DFT results

When GaSiAsSe [P-6m2] is calculated with r2SCAN+D4, the compression modulus is 34 GPa. We ran hybrid DFT (HSE06) on B2Te2O9 [P2/c] and found that its computed VBM–CBM gap is 4.24 eV. When cubic double perovskite Sr2AlNbO6 (gap: G0W0, wavelength: 193, period: 100, width: 30, height: 150) is calculated with r2SCAN with the gap of G0W0@r2SCAN, with independent particles, the n (film, λ = 193 nm) is 3.05 and the film k at 193 nm is 0.99. We ran DFT (r2SCAN) on Chevrel-phase LaMo6S8 and found that its compression modulus is 89 GPa.